ScY<sub>2</sub>LuCl<sub>6</sub> in Cm, no. 8 by r2SCAN+rVV10 => frequency of the lowest-lying optic mode at the zone centre 81 cm^-1, top of the phonon spectrum at Γ with the LO–TO correction applied 288 cm^-1
SnGe2Te3 in P3m1 by r2SCAN+rVV10 => frequency of the lowest-lying optic mode at the zone centre 52 cm^-1, top of the phonon spectrum at Γ with the LO–TO correction applied 173 cm^-1
BeKAs in P6<sub>3</sub>/mmc, no. 194 by r2SCAN+rVV10 => frequency of the lowest-lying optic mode at the zone centre 65 cm^-1, top of the phonon spectrum at Γ with the LO–TO correction applied 585 cm^-1
Zn<sub>2</sub>NH<sub>2</sub>F<sub>3</sub> in Cm, no. 8 by r2SCAN+rVV10 => frequency of the lowest-lying optic mode at the zone centre 112 cm^-1, top of the phonon spectrum at Γ with the LO–TO correction applied 3534 cm^-1, mean polar phonon frequency 177 cm^-1
GaAg<sub>2</sub>BSe<sub>4</sub> in I-4, no. 82 by r2SCAN+rVV10 => frequency of the lowest-lying optic mode at the zone centre 16 cm^-1, top of the phonon spectrum at Γ with the LO–TO correction applied 559 cm^-1
CsHgSbSe3 in Cmc21 by r2SCAN+rVV10 => frequency of the lowest-lying optic mode at the zone centre -58 cm^-1, top of the phonon spectrum at Γ with the LO–TO correction applied 217 cm^-1
lithium chlorite in P4<sub>2</sub>/ncm, no. 138 by r2SCAN+rVV10 => frequency of the lowest-lying optic mode at the zone centre 67 cm^-1, top of the phonon spectrum at Γ with the LO–TO correction applied 862 cm^-1
LuTeI in P3m1, no. 156 by r2SCAN+rVV10 => frequency of the lowest-lying optic mode at the zone centre 75 cm^-1, top of the phonon spectrum at Γ with the LO–TO correction applied 169 cm^-1
Ti<sub>2</sub>ZrS<sub>6</sub> in C2/m, no. 12 by r2SCAN+D4 => frequency of the lowest-lying optic mode at the zone centre 65 cm^-1, top of the phonon spectrum at Γ with the LO–TO correction applied 384 cm^-1
CsPb2ClF4 in R-3m by r2SCAN+rVV10 => frequency of the lowest-lying optic mode at the zone centre 41 cm^-1, top of the phonon spectrum at Γ with the LO–TO correction applied 441 cm^-1, mean polar phonon frequency 116 cm^-1
NiK<sub>2</sub>Te<sub>2</sub> in Immm, no. 71 by r2SCAN+rVV10 => frequency of the lowest-lying optic mode at the zone centre 50 cm^-1, top of the phonon spectrum at Γ with the LO–TO correction applied 246 cm^-1
ScMoO4 in P-1 by r2SCAN+rVV10 => frequency of the lowest-lying optic mode at the zone centre 151 cm^-1, top of the phonon spectrum at Γ with the LO–TO correction applied 846 cm^-1, mean polar phonon frequency 238 cm^-1
RbBr<sub>5</sub> in P6<sub>3</sub>/mmc, no. 194 by r2SCAN+rVV10 => frequency of the lowest-lying optic mode at the zone centre 15 cm^-1, top of the phonon spectrum at Γ with the LO–TO correction applied 262 cm^-1
KLu2F7 in Cmmm by r2SCAN+rVV10 => frequency of the lowest-lying optic mode at the zone centre 25 cm^-1, top of the phonon spectrum at Γ with the LO–TO correction applied 572 cm^-1
ThBC in Cmcm by DFT (r2SCAN) => frequency of the lowest-lying optic mode at the zone centre -262 cm^-1, highest zone-centre vibrational wavenumber excluding the longitudinal-optical (LO) shift 945 cm^-1
Ga<sub>12</sub>Rb<sub>2</sub>Se<sub>13</sub> in P-6, no. 174 by r2SCAN+rVV10 => frequency of the lowest-lying optic mode at the zone centre 33 cm^-1, top of the phonon spectrum at Γ with the LO–TO correction applied 308 cm^-1
FeTc<sub>2</sub>P<sub>4</sub> in C2/m, no. 12 by DFT-PBEsol => frequency of the lowest-lying optic mode at the zone centre 196 cm^-1, highest zone-centre vibrational wavenumber excluding the longitudinal-optical (LO) shift 430 cm^-1, phonon ω<sub>rms</sub> 289 cm^-1
Cd<sub>2</sub>SbP<sub>2</sub>I in C2/c, no. 15 by r2SCAN+rVV10 => frequency of the lowest-lying optic mode at the zone centre 32 cm^-1, top of the phonon spectrum at Γ with the LO–TO correction applied 458 cm^-1, mean polar phonon frequency 71 cm^-1
Zn<sub>2</sub>PI in I-42d, no. 122 by r2SCAN+rVV10 => frequency of the lowest-lying optic mode at the zone centre 50 cm^-1, top of the phonon spectrum at Γ with the LO–TO correction applied 428 cm^-1, mean polar phonon frequency 91 cm^-1
ScAgP<sub>2</sub>S<sub>6</sub> in P-31c, no. 163 by r2SCAN+rVV10 => frequency of the lowest-lying optic mode at the zone centre 27 cm^-1, top of the phonon spectrum at Γ with the LO–TO correction applied 599 cm^-1, smallest principal static dielectric constant 5.39
BaLiBr<sub>3</sub> in Ama2, no. 40 by r2SCAN+rVV10 => frequency of the lowest-lying optic mode at the zone centre 50 cm^-1, top of the phonon spectrum at Γ with the LO–TO correction applied 317 cm^-1, mean polar phonon frequency 104 cm^-1
Cd<sub>2</sub>LiBrCl<sub>4</sub> in P-3m1, no. 164 by r2SCAN+D4 => frequency of the lowest-lying optic mode at the zone centre 12 cm^-1, top of the phonon spectrum at Γ with the LO–TO correction applied 435 cm^-1, smallest principal static dielectric constant 4.40
NaLiZnCl4 in Pna21 by r2SCAN+rVV10 => frequency of the lowest-lying optic mode at the zone centre 28 cm^-1, top of the phonon spectrum at Γ with the LO–TO correction applied 420 cm^-1, mean polar phonon frequency 166 cm^-1
AuCsP in Cmce, no. 64 by r2SCAN+rVV10 => frequency of the lowest-lying optic mode at the zone centre 37 cm^-1, top of the phonon spectrum at Γ with the LO–TO correction applied 421 cm^-1